Formula & Case & Method & Remark & Result \\
\hline
zinc-blende Ge0.5Si0.5 & interstitial iron (Fe_{i}), ordered approximant, q = +1 defect with 3 unpaired e⁻, 1E20 defects/cc, free-carrier scattering not included & r²SCAN + T-matrix and Boltzmann transport & this method missed its lab check on dopants that give free carriers; leaves out scattering by the defect's spin or reorientation; rough, as its electronic state depends on the k-points; the real, disordered material conducts heat much less well & mean phonon relaxation rate due to defect scattering at 0.5 THz 0.010 ns⁻¹; mean phonon relaxation rate due to defect scattering at 1 THz 0.21 ns⁻¹; mean phonon relaxation rate due to defect scattering at 1.5 THz 2.1 ns⁻¹; mean phonon relaxation rate due to defect scattering at 2 THz 75 ns⁻¹; mean phonon relaxation rate due to defect scattering at 3 THz 55 ns⁻¹; mean phonon relaxation rate due to defect scattering at 4 THz 59 ns⁻¹ \\
amorphous-phase In2O3 & O atom (neighbours In at 2.21 Å (which has 6 O), In at 2.28 Å (6 O), In at 2.30 Å (5 O), In at 2.32 Å (4 O); 2.46 Å from the defect) at an O vacancy with one H 3.3 Å away (charge 0; as H on metal; the missing O was bonded to 3 In; the metals nearest to the vacant site are In at 1.6 Å, In at 2.1 Å, In at 2.4 Å, In at 3.1 Å and In at 3.8 Å) & r²SCAN & a learned potential made the glass; this form is never the stable one in HSE06 & local s spin magnetization inside the PAW sphere 0.005 electrons; on-site p spin magnetisation within the PAW radius 0.055 electrons \\